Computed values

At the WC level, an isolated sheet of H2FeO2 (remark: without LO-TO splitting) shows a highest zone-center phonon of 3687 cm-1.
According to GGA-PBEsol, Au3TaSe2Te2 (Cmm2) has a formation energy of -0.24 eV/atom.